Simulation summary

Ti5Si3C [P63/mcm] was studied in DFT (r2SCAN), where its formation energy from the elements equals -0.87 eV per atom.
HfTi2 [P6/mmm] was studied in DFT (r2SCAN), where its formation energy from the elements equals -0.02 eV per atom.
Within r²SCANh, wurtzite-derived zinc titanium nitride is found to have a formation energy from the elements of -1.10 eV per atom.
tetragonal double perovskite Sr2CdWO6 was studied in DFT (r2SCAN), where its formation energy from the elements equals -2.62 eV per atom.
Within r²SCAN+rVV10, NaTl3Th2Te6 [C2/m] is found to have a formation energy from the elements of -1.03 eV per atom.
Within DFT (r2SCAN), Sr3Tm2Ge3O12 [Ia-3d] is found to have a formation energy from the elements of -2.94 eV per atom.
Within DFT (r2SCAN), Sr6In2N [Fm-3m] is found to have a formation energy from the elements of -0.53 eV per atom.
Within r²SCAN+U, Mg2FeTa2O8 [C2/c] is found to have a formation energy from the elements of -2.93 eV per atom.
CuGaGeTe4 [I-4] was studied in r²SCAN+rVV10, where its formation energy from the elements equals -0.21 eV per atom.
2H-niobium diselenide was studied in rev-vdW-DF2, where its formation energy from the elements equals -0.86 eV per atom.
Sr2CuO2Cl [R-3m] was studied in r²SCAN+U+rVV10, where its formation energy from the elements equals -2.42 eV per atom.
Ba4BiInO8 [C2/m] was studied in hybrid DFT (HSE06), where its formation energy from the elements equals -2.15 eV per atom.
KSn2 [P63/mmc] was studied in DFT (r2SCAN), where its formation energy from the elements equals -0.21 eV per atom.
IrTe2 [P-3m1] was studied in rev-vdW-DF2, where its formation energy from the elements equals -0.24 eV per atom.
BaGa2GeSe6 (BGGSe) [P1] was studied in hybrid DFT (HSE06), where its formation energy from the elements equals -0.96 eV per atom.
La3ZnGaGe4 [Cm] was studied in DFT (r2SCAN), where its formation energy from the elements equals -0.80 eV per atom.
MgO [Pm-3m] was studied in DFT (r2SCAN), where its formation energy from the elements equals -2.16 eV per atom. In experiments on MgO (Fm-3m), the formation enthalpy is -601.6 kJ/mol, or -3.118 eV/atom.
BiMoO4 [Pna21] was studied in DFT (r2SCAN), where its formation energy from the elements equals -1.78 eV per atom.
ThBe13 [Fm-3c] was studied in DFT (r2SCAN), where its formation energy from the elements equals -0.17 eV per atom.
Al4TiO8 [C2/m] was studied in r²SCANh, where its formation energy from the elements equals -3.33 eV per atom.
Sc4FeAl3 [P4/mmm] was studied in DFT (r2SCAN), where its formation energy from the elements equals -0.36 eV per atom.
Within DFT (r2SCAN), AcPd2Tl [Pmma] is found to have a formation energy from the elements of -0.71 eV per atom.
GaGeO3 [Cc] was studied in DFT (r2SCAN), where its formation energy from the elements equals -1.62 eV per atom.
Sc3Pt2 [P-3m1] was studied in r²SCAN+rVV10, where its formation energy from the elements equals -1.13 eV per atom.
Th2Se5 [Pbcn] was studied in r²SCANh, where its formation energy from the elements equals -1.83 eV per atom.
Within r²SCAN+rVV10, LiSr4In3 [R-3m] is found to have a formation energy from the elements of -0.43 eV per atom.
HfGeO4 [I41/a] was studied in DFT (PBEsol), where its formation energy from the elements equals -2.67 eV per atom.
Within r²SCAN+rVV10, TiOF (titanium(III) oxyfluoride) [P4/mmm] is found to have a formation energy from the elements of -3.43 eV per atom.
pyrochlore lanthanum hafnate was studied in DFT (r2SCAN), where its formation energy from the elements equals -3.87 eV per atom.
Within DFT (r2SCAN), La2OSeF2 [R-3m] is found to have a formation energy from the elements of -3.77 eV per atom.
Within DFT (r2SCAN), Mg2CdO3 [P-3m1] is found to have a formation energy from the elements of -2.35 eV per atom.
C49 zirconium disilicide was studied in DFT (r2SCAN), where its formation energy from the elements equals -0.66 eV per atom. In experiments on it, the formation enthalpy is -151 kJ/mol (C49, 298 K).